Computed values

When the loss of one O atom from adsorbed MoOCl$_{4}$ to the Mo(110) surface, leaving MoCl$_{4}$* and O*, at a hydrogen precoverage of 5.3 atoms per nm² (periodic surface cell of 1.12 square nanometres) is calculated with harmonic transition-state theory on rev-vdW-DF2 (remark: this method missed its lab check on clean surfaces' barriers; the saddle has no imaginary mode on a rigid slab; may be too fast, as any rise to the separated fragments isn't counted), the log10 of the reactive sticking probability at 300 °C, assuming no blocking by the layer is 0.0. We ran harmonic transition-state theory on r2SCAN+rVV10//rev-vdW-DF2 on NH$_{3}$* decomposition to NH$_{2}$* and H* on the (111) face of rhodium carrying 1.3 acetylacetonate groups per square nanometer (1.57 nm² cell, acac: acetylacetonate) (remark: the same calculation in rev-vdW-DF2 missed its lab check on clean surfaces' barriers; any barrier to entering the layer is left out; the slab's lower magnetic state isn't used) and found that its log10 of the reactive sticking probability at 300 °C, assuming no blocking by the layer is -2.2. When the reaction RuCp2* → Ru(cyclo[CCHCHCHCH])(Cp)* + H* on Ru(0001) precovered with 10.1 H per nm² (periodic surface cell of 1.59 square nanometres) is calculated with harmonic transition-state theory on RPBE//rev-vdW-DF2 (remark: the search may have missed a lower arrangement of the layer; any barrier to entering the layer is left out; may be too fast, as any rise to the separated fragments isn't counted), the log10 of the reactive sticking probability at 300 °C, assuming no blocking by the layer is -10.5. We ran harmonic transition-state theory on optB88-vdW//rev-vdW-DF2 on nitrogen transfer to the surface (HCN* → CH* + N*) on tetragonal MoSi$_{2}$(112) with Si termination and an initial Si adatom density of 16.9 nm⁻² (periodic surface cell of 1.24 square nanometres) (remark: the same calculation in rev-vdW-DF2 missed its lab check on clean surfaces' barriers; the layer has a lower arrangement that the search missed; the barrier may be too high, as the path starts above the reactants' lowest state; the surface itself rearranges; counts from the reactant's rearranged layer; the top may be too high, as its layer is in a higher form than the reactant's) and found that its log₁₀ of the surface reaction probability per collision from the gas phase at 300 °C is 0.0. When the reaction Ir(EtCp)(chd)* → Ir(cyclo[C(CHCH3)CHCHCHCH])(chd)* + H* on Ir(111) precovered with 7.4 O per nm² (1.61 nm² cell, chd: 1,3-cyclohexadiene) is calculated with harmonic transition-state theory on rev-vdW-DF2 (remark: this method missed its lab check on clean surfaces' barriers; the barrier may be too high, as the path starts above the reactants' lowest state; any barrier to entering the layer is left out; may be too fast, as any rise to the separated fragments isn't counted), the log10 of the reactive sticking probability at 300 °C, assuming no blocking by the layer is -3.1.